First-principles data

With r2SCAN+D3(BJ), we obtain for an ultrathin sheet of Se2SnZn (space group #186) (3 ML) (remark: doubtful) an ionisation energy of 6.45 eV.
With LDA, we obtain for the (100) surface of CsNaTe (space group P4/nmm) (5.2 Å film) an ionisation energy of 3.21 eV.
Calculations on Ca6Cl6O2S (space group #162) with LDA yield a calculated bandgap of 3.61 eV.
With LDA, we obtain for a (0001)-oriented Nb3W surface (space group #166) (d_slab = 4.6 Å) an electronic DOS in a window of about ±0.2 eV centered on the Fermi energy of 1.071 states/eV per atom.
With HSE06, we obtain for SrY3Zn4 (space group #123) an electronic DOS in a window of about ±0.4 eV centered on the Fermi energy of 0.603 states/eV per atom.
Calculations on a (110)-oriented CdKO2Rb surface (space group #107) (d_slab = 8.5 Å) with HSE06 yield a calculated bandgap of 3.06 eV.
With PBEsol, we obtain for a (100)-oriented AlHfRh surface (space group #62) (d_slab = 12.6 Å) an electronic DOS in a window of about ±0.2 eV centered on the Fermi energy of 0.554 states/eV per atom.
With HSE06, we obtain for neutral interstitial boron in Al4BGa3N8 (space group #8) (vs. pure elements, 48 atoms/cell) a defect formation energy of 3.74 eV.